DFT results

crystal & symmetry & method & remark & energy of mixing from RbCdCl3 and KCdCl3 in the Pm-3m structure [meV/atom] \\
\hline
Cd4 Cl12 K3 Rb1 & Im-3m, cubic & MACE-MPA-0 (machine-learned potential) & doubtful: the cell and its end members may not have kept one structure & -0.203 \\